At the DFT-r2SCAN level, AlHf2Pt2Sb (I-42d) shows a ρ of 12.15 g/cm^3, a mean NN distance of 2.662 Å, an a-axis lattice constant of 6.258 Å, a unit-cell parameter c of 12.51 Å and a mean Al–neighbor distance (10 nearest neighbors) of 2.934 Å. According to DFT-r2SCAN, TaCu2Co3Al3 (Amm2) has a ρ of 8.184 g/cm^3, a mean NN distance of 2.459 Å, an a-axis lattice constant of 2.781 Å, a lattice parameter b of 11.87 Å, a unit-cell parameter c of 6.955 Å and a mean Cu–neighbor distance (13 nearest neighbors) of 2.666 Å. At the DFT-r2SCAN level, Nb3TaW5 (Imm2) shows a ρ of 15.24 g/cm^3, a mean NN distance of 2.758 Å, an a-axis lattice constant of 3.209 Å, a lattice parameter b of 9.676 Å, a unit-cell parameter c of 9.675 Å and a mean Nb–neighbor distance (14 nearest neighbors) of 2.987 Å. According to DFT-HSE06, MgAl2HfO6 (R3) has a ρ of 6.064 g/cm^3, a mean NN distance of 1.901 Å, an a-axis lattice constant of 5.021 Å, a unit-cell parameter c of 13.28 Å and a mean Al–neighbor distance (6 nearest neighbors) of 1.929 Å. At the DFT-r2SCAN level, Be8O7Se (P3m1) shows a ρ of 3.404 g/cm^3, a mean NN distance of 1.687 Å, an a-axis lattice constant of 5.696 Å, a unit-cell parameter c of 4.566 Å, a mean O–neighbor distance (4 nearest neighbors) of 1.700 Å and a mean Se–neighbor distance (4 nearest neighbors) of 2.044 Å. At the DFT-r2SCAN level, Ag3Cu2Sc (Imm2) shows a ρ of 8.450 g/cm^3, a mean NN distance of 2.674 Å, an a-axis lattice constant of 5.003 Å, a lattice parameter b of 5.398 Å, a unit-cell parameter c of 7.215 Å and a mean Cu–neighbor distance (6 nearest neighbors) of 2.551 Å. According to DFT-PBEsol, Al3AsP2S3Zn3 (Cm) has a ρ of 3.487 g/cm^3, a mean NN distance of 2.327 Å, an a-axis lattice constant of 6.691 Å, a lattice parameter b of 11.59 Å, a unit-cell parameter c of 6.650 Å and a cell angle beta (conventional cell) of 109.6 deg. At the DFT-HSE06 level, Ag4S6SeTe (P1) shows a ρ of 4.829 g/cm^3, a mean NN distance of 2.361 Å, an a-axis lattice constant of 6.651 Å, a lattice parameter b of 6.697 Å, a unit-cell parameter c of 7.984 Å and a mean Te–neighbor distance (3 nearest neighbors) of 2.353 Å.